First-principles data

Within G0W0@r2SCAN, CsPdSn (Pnma) is found to have a lifetime of electrons at 2 eV by G0W0 of 8.0 fs, an inelastic mean free path of electrons at 2 eV by G0W0 of 2.5 nm, an inelastic mean free path of electrons at 5 eV by G0W0 of 0.9 nm, a lifetime of holes at 2 eV by G0W0 of 7.0 fs and an inelastic mean free path of holes at 2 eV by G0W0 of 1.5 nm.
Ni<sub>3</sub>Bi<sub>2</sub>Se<sub>2</sub> (No. 12) was studied in G0W0@r2SCAN, where its lifetime of electrons at 2 eV by G0W0 equals 5.9 fs, its inelastic mean free path of electrons at 2 eV by G0W0 equals 2.3 nm, its inelastic mean free path of electrons at 5 eV by G0W0 equals 1.9 nm, its lifetime of holes at 2 eV by G0W0 equals 5.9 fs and its inelastic mean free path of holes at 2 eV by G0W0 equals 0.4 nm.
1T-rhodium ditelluride (No. 164) was studied in G0W0@r2SCAN, where its lifetime of electrons at 2 eV by G0W0 equals 8.9 fs, its inelastic mean free path of electrons at 2 eV by G0W0 equals 6.0 nm, its inelastic mean free path of electrons at 5 eV by G0W0 equals 2.7 nm, its lifetime of holes at 2 eV by G0W0 equals 4.5 fs and its inelastic mean free path of holes at 2 eV by G0W0 equals 1.3 nm.
LiMg<sub>2</sub>Ag<sub>2</sub> (No. 63) was studied in G0W0@r2SCAN, where its lifetime of electrons at 2 eV by G0W0 equals 9.3 fs, its inelastic mean free path of electrons at 2 eV by G0W0 equals 7.9 nm, its inelastic mean free path of electrons at 5 eV by G0W0 equals 2.05 nm, its lifetime of holes at 2 eV by G0W0 equals 5.5 fs and its inelastic mean free path of holes at 2 eV by G0W0 equals 5.2 nm.
Within G0W0@r2SCAN, ScZr<sub>2</sub>Si<sub>2</sub> (No. 127) is found to have a lifetime of electrons at 2 eV by G0W0 of 5.3 fs, an inelastic mean free path of electrons at 2 eV by G0W0 of 1.7 nm, an inelastic mean free path of electrons at 5 eV by G0W0 of 0.4 nm, a lifetime of holes at 2 eV by G0W0 of 4.3 fs and an inelastic mean free path of holes at 2 eV by G0W0 of 1.1 nm.
RuIr3 (I4/mmm) was studied in G0W0@r2SCAN, where its lifetime of electrons at 2 eV by G0W0 equals 4.0 fs, its inelastic mean free path of electrons at 2 eV by G0W0 equals 3.3 nm, its inelastic mean free path of electrons at 5 eV by G0W0 equals 2.2 nm, its lifetime of holes at 2 eV by G0W0 equals 5.1 fs and its inelastic mean free path of holes at 2 eV by G0W0 equals 3.3 nm.
rock salt scandium monosulphide was studied in G0W0@r2SCAN, where its lifetime of electrons at 2 eV by G0W0 equals 2.3 fs, its inelastic mean free path of electrons at 2 eV by G0W0 equals 0.72 nm, its inelastic mean free path of electrons at 5 eV by G0W0 equals 0.4 nm, its lifetime of holes at 2 eV by G0W0 equals 2.7 fs and its inelastic mean free path of holes at 2 eV by G0W0 equals 1.5 nm.
Within G0W0@r2SCAN, CuAsTe (Pnma) is found to have a lifetime of electrons at 2 eV by G0W0 of 8.9 fs, an inelastic mean free path of electrons at 2 eV by G0W0 of 3.05 nm, an inelastic mean free path of electrons at 5 eV by G0W0 of 1.6 nm, a lifetime of holes at 2 eV by G0W0 of 6.0 fs and an inelastic mean free path of holes at 2 eV by G0W0 of 1.7 nm.